| formula | space group | case | theory | remark | result |
|---|---|---|---|---|---|
| Hf3NbRh12 | Im-3m | - | SOGGA11 | - | near-Fermi-level density of states (DOS, window half-width ≈ 0.4 eV) 0.844 states/eV per atom |
| Nb3Ru6AlAg2 | Immm, no. 71 | - | HSE03 | doubtful: the average over energy may be far from the value at the Fermi level itself, and can even change the other way | near-Fermi-level density of states (DOS, window half-width ≈ 0.4 eV) 0.714 states/eV per atom |
| Ti4PtNiAl6 | Imm2, no. 44 | +1% (001) biaxial strain | DFT (r2SCAN) | - | near-Fermi-level density of states (DOS, window half-width ≈ 0.4 eV) 0.668 states/eV per atom; strain energy per atom 2.276 meV atom⁻¹; direction-averaged in-plane stress σip (positive for tension) 2.246 GPa |
| Mg2Ta3O8 | C2/m | on the lattice of Mg2V3O8 | hybrid DFT (HSE06) | doubtful: a missing or small moment may come from starting with too little spin, or none | near-Fermi-level density of states (DOS, window half-width ≈ 0.4 eV) 0.118 states/eV per atom |